Calculated properties

monoclinic CuPd2Te2(001) surface in C2
functional: DFT-r2SCAN
E_vac − E_F: 4.78 eV

cubic W3Al(210) surface in Pm-3n
functional: DFT-r2SCAN
E_vac − E_F: 4.60 eV

hexagonal ScGa3(0001) surface in P63/mmc
functional: DFT-r2SCAN
E_vac − E_F: 4.38 eV

tetragonal Mn3B(110) surface in P42/n
functional: DFT-r2SCAN
E_vac − E_F: 3.86 eV

tetragonal ScVRu2(311) surface in P4/mmm
functional: DFT-r2SCAN
E_vac − E_F: 3.48 eV

monoclinic AgCu2O4(100) surface in P21/c
functional: DFT-r2SCAN
E_vac − E_F: 6.04 eV

orthorhombic Sc3C2(010) surface in Fddd
functional: DFT-r2SCAN
E_vac − E_F: 3.44 eV

trigonal GaRe2O6(10-11) surface in P-31m
functional: DFT-r2SCAN
E_vac − E_F: 5.39 eV

trigonal ScFeOs2Al2(0001) surface in P-3m1
functional: DFT-r2SCAN
E_vac − E_F: 4.49 eV

triclinic Co2Sn13(100) surface in P-1, ISPIN = 1
functional: DFT-r2SCAN
E_vac − E_F: 4.25 eV

rhombohedral Ta4GeC3(01-18) surface in R-3m
functional: DFT-r2SCAN
E_vac − E_F: 3.64 eV

hexagonal RbLa2Te3(10-10) surface in P63/mmc
functional: r2SCAN+rVV10
E_vac − E_F: 2.57 eV